Computed values

formula, symmetry, case, method, remark, result
Hf5InN6, C2/m, -, LAK, -, density of states within about 0.4 eV of the Fermi energy 0.229 states/eV per atom
SnTe2, Fd-3m, -, PBE+D3(BJ), -, density of states within about 0.4 eV of the Fermi energy 0.641 states/eV per atom
Bi6In5Tl, P-4m2, -, DFT-PBE, doubtful, density of states within about 0.4 eV of the Fermi energy 0.326 states/eV per atom
Ta5MoN6, P-6m2, -, WC, -, density of states within about 0.4 eV of the Fermi energy 0.178 states/eV per atom
Ga10HfMn2Sr, Pmmm, under biaxial strain of -1.2% in the (001) plane, DFT (LDA), -, density of states within about 0.4 eV of the Fermi energy 0.589 states/eV per atom; ΔE vs. the undeformed cell 3.500 meV atom⁻¹; avg. in-plane stress (+ = tension) -2.883 GPa
Co7Ge6Nb4, Im-3m, -, DFT-PBEsol, -, density of states within about 0.4 eV of the Fermi energy 0.852 states/eV per atom; degree of spin polarisation around EF 16.00 %; highest spin moment of any atom 0.591 μB
MoS9W2, Cmmm, at a pressure of 2 GPa, TPSS, -, density of states within about 0.4 eV of the Fermi energy 0.590 states/eV per atom
Ta2W2S5Se3, Cm, "+4.5% biaxial strain in the (100) plane, other dimensions held", PBE+D3(BJ), -, density of states within about 0.4 eV of the Fermi energy 0.392 states/eV per atom; ΔE vs. the undeformed cell 55.22 meV atom⁻¹; avg. in-plane stress (+ = tension) 9.701 GPa
N8Nb7Ta, Pmm2, "+4.5% [010] uniaxial strain, lateral dimensions fixed", PW91, -, density of states within about 0.4 eV of the Fermi energy 0.194 states/eV per atom
spinel Ni2O4Zn, -, (001)-layered antiferromagnetic order, DFT-PBE, -, density of states within about 0.4 eV of the Fermi energy 0.572 states/eV per atom; highest spin moment of any atom 0.756 μB; energy with respect to the ferromagnetically initialized state 24.49 meV per Ni atom
AgZr2, Fd-3m, -, AM05, -, density of states within about 0.4 eV of the Fermi energy 1.313 states/eV per atom
Ni3GeSi2, Pmm2, -, DFT-PBEsol, -, density of states within about 0.4 eV of the Fermi energy 0.305 states/eV per atom
HfSi8TiW2, Amm2, lattice fixed to that of HfZr2TiSi8, PBEsol+SOC, -, density of states within about 0.4 eV of the Fermi energy 0.522 states/eV per atom
WMoO5, Amm2, -, DFT-PBE, -, density of states within about 0.4 eV of the Fermi energy 0.326 states/eV per atom
CuLi2S2, P-4m2, "P-4m2 chemical order, 33% hetero-pairs", PBE+D3(BJ), doubtful, density of states within about 0.4 eV of the Fermi energy 0.598 states/eV per atom
MnFe2Pd2Ni7, Pmm2, -0.8% uniaxial strain along [010], DFT-PBE, -, density of states within about 0.4 eV of the Fermi energy 0.831 states/eV per atom; degree of spin polarisation around EF -44.34 %; highest spin moment of any atom 3.489 μB; ΔE vs. the undeformed cell 0.372 meV atom⁻¹; σ_uniaxial (tensile > 0) -1.180 GPa